r2SCAN meta-GGA gives BaRuAl3 in Pm-3m, No. 221 a plasma frequency of 3.04 eV, a rms Fermi velocity of 4.63 ×10⁵ m/s and a resistivity times mean free path of 25.5 ×10⁻¹⁶ Ω m².

r2SCAN meta-GGA predicts that CsInGe in P4/nmm, No. 129 has a plasma frequency of 2.75 eV, a rms Fermi velocity of 7.09 ×10⁵ m/s, a resistivity times mean free path of 50.6 ×10⁻¹⁶ Ω m², a lowest plasma frequency of 0.45 eV, a highest plasma frequency of 3.35 eV and a resistivity times mean free path along best axis of 34.3 ×10⁻¹⁶ Ω m².

r2SCAN meta-GGA gives La2RuAl3 in P6_3/mmc, No. 194 a plasma frequency of 2.76 eV, a rms Fermi velocity of 4.59 ×10⁵ m/s, a resistivity times mean free path of 32.7 ×10⁻¹⁶ Ω m², a lowest plasma frequency of 2.19 eV, a highest plasma frequency of 3.00 eV and a resistivity times mean free path along best axis of 29.8 ×10⁻¹⁶ Ω m².

r2SCAN meta-GGA predicts that BaSr4Ga2 in Cmmm has a plasma frequency of 1.81 eV, a rms Fermi velocity of 2.66 ×10⁵ m/s, a resistivity times mean free path of 46.1 ×10⁻¹⁶ Ω m², a lowest plasma frequency of 1.69 eV, a highest plasma frequency of 1.91 eV and a resistivity times mean free path along best axis of 41.7 ×10⁻¹⁶ Ω m².

r2SCAN meta-GGA predicts that Zr4Ni2N in Fd-3m has a plasma frequency of 1.90 eV, a rms Fermi velocity of 1.92 ×10⁵ m/s and a resistivity times mean free path of 28.2 ×10⁻¹⁶ Ω m².

r2SCAN meta-GGA gives CrPt6Ga in P4/mmm, No. 123 a plasma frequency of 4.60 eV, a rms Fermi velocity of 3.17 ×10⁵ m/s, a resistivity times mean free path of 8.65 ×10⁻¹⁶ Ω m², a lowest plasma frequency of 4.40 eV, a highest plasma frequency of 4.69 eV and a resistivity times mean free path along best axis of 8.32 ×10⁻¹⁶ Ω m².

r2SCAN+rVV10 predicts that La6AuSe5 in C2/m, No. 12 has a plasma frequency of 2.08 eV, a rms Fermi velocity of 2.98 ×10⁵ m/s, a resistivity times mean free path of 36.5 ×10⁻¹⁶ Ω m², a lowest plasma frequency of 1.84 eV, a highest plasma frequency of 2.27 eV and a resistivity times mean free path along best axis of 30.9 ×10⁻¹⁶ Ω m².

r2SCAN meta-GGA predicts that BiOTeSe2 in P4/nmm, No. 129 has a plasma frequency of 5.90 eV, a rms Fermi velocity of 14.4 ×10⁵ m/s, a resistivity times mean free path of 20.4 ×10⁻¹⁶ Ω m², a lowest plasma frequency of 0.29 eV, a highest plasma frequency of 7.23 eV and a resistivity times mean free path along best axis of 13.6 ×10⁻¹⁶ Ω m².

r2SCAN meta-GGA gives Zr3InN in P-1, No. 2 a plasma frequency of 2.26 eV, a rms Fermi velocity of 2.89 ×10⁵ m/s, a resistivity times mean free path of 30.6 ×10⁻¹⁶ Ω m², a lowest plasma frequency of 1.97 eV, a highest plasma frequency of 2.59 eV and a resistivity times mean free path along best axis of 25.1 ×10⁻¹⁶ Ω m².

r2SCAN meta-GGA gives CaPtIn3 in Pnma a plasma frequency of 3.37 eV, a rms Fermi velocity of 6.52 ×10⁵ m/s, a resistivity times mean free path of 29.6 ×10⁻¹⁶ Ω m², a lowest plasma frequency of 2.29 eV, a highest plasma frequency of 4.64 eV and a resistivity times mean free path along best axis of 16.1 ×10⁻¹⁶ Ω m².

r2SCAN meta-GGA predicts that Y4Ru3Cu in P4/mmm, No. 123 has a plasma frequency of 4.37 eV, a rms Fermi velocity of 5.69 ×10⁵ m/s, a resistivity times mean free path of 15.7 ×10⁻¹⁶ Ω m², a lowest plasma frequency of 4.14 eV, a highest plasma frequency of 4.81 eV and a resistivity times mean free path along best axis of 14.1 ×10⁻¹⁶ Ω m².

r2SCAN meta-GGA gives PtTlH4 in C2/c, No. 15 a plasma frequency of 1.81 eV, a rms Fermi velocity of 6.58 ×10⁵ m/s, a resistivity times mean free path of 109 ×10⁻¹⁶ Ω m², a lowest plasma frequency of 0.75 eV, a highest plasma frequency of 2.92 eV and a resistivity times mean free path along best axis of 44.4 ×10⁻¹⁶ Ω m².